Calculated properties

compound & space group & system & theory & result & observed \\
\hline
Fe3Si & Fm-3m & +1.2% uniaxial strain along [001] & LDA & calculated band-gap energy 0.00 eV & unstrained Fe3Si (Fm-3m): band gap 0 eV (metallic, no gap) \\
O3 Pt1 Sr1 & P6$_3$22, #182 & - & GGA-PBEsol & frequency of the lowest Γ-point optical mode (negative values denote imaginary frequencies) 58.49 cm-1; ⟨ε$_∞$⟩ 4.619; polarization-averaged long-wavelength refractive index 2.149; birefringence Δn (n$_e$ − n$_o$) 0.593 & - \\